| crystal | case | functional | remark | Cl 2p3/2 BE (vs. E_vac of the adsorbate-free surface, one-point calibration to experiment) [eV] |
|---|---|---|---|---|
| bare monoclinic HfO2(-111) | Cl atom (in ClOS; bonded to S, and to Hf of the surface) of reacted SOCl2 (split into ClOS (on Hf and O) and Cl (on Hf)), coverage 0.76 per nm² | r²SCAN ΔSCF on r²SCAN+rVV10 geometries | its lab check passed, but had no case like this; other products may be lower | 204.12 |